DFT results

compound, space group, system, functional, cell volume per atom [Å^3/atom]
Ag6ZnSn, "Pmm2, No. 25", biaxially strained by -2.4% in the (100) plane, PET-OMAD-S (machine-learned potential), 17